DFT results

With r²SCAN on HSE06 geometries, we obtain for a Rh_Si center in 3C-carborundum (3C polytype, charge -1, spin 1, about Cs symmetry, nucleus: Rh with 4 C at 2.02 Å, part of the defect and with the most spin) (remark: transition-metal guests' couplings missed their lab check; the ground state is unsure; the orbital term is left out, and may be large) an isotropic hyperfine constant a_iso of rhodium-103 of 13.4 MHz and an anisotropic ¹⁰³Rh hyperfine constant b (A∥ = a + 2b) of 2.12 MHz.

With DD-PBE0 on HSE06 geometries, we obtain for a Rh_Zn center in wurtzite zinc monoxide in P6_3mc, #186 (charge +2, spin 1/2, about Cs symmetry, nucleus: Rh with 5 O at 1.89 to 2.05 Å, part of the defect and with the most spin) (remark: transition-metal guests' couplings missed their lab check; the orbital term is left out, and may be large) an isotropic hyperfine constant a_iso of rhodium-103 of 48.6 MHz and an anisotropic ¹⁰³Rh hyperfine constant b (A∥ = a + 2b) of 24.3 MHz.

With r²SCAN on HSE06 geometries, we obtain for a Rh_Si center in beta-trisilicon tetranitride (charge -1, spin 1, about C1 symmetry, nucleus: Rh with 4 N at 1.91 to 2.05 Å, part of the defect and with the most spin) (remark: transition-metal guests' couplings missed their lab check; the orbital term is left out, and may be large) an isotropic hyperfine constant a_iso of rhodium-103 of 42.7 MHz and an anisotropic ¹⁰³Rh hyperfine constant b (A∥ = a + 2b) of 15.6 MHz.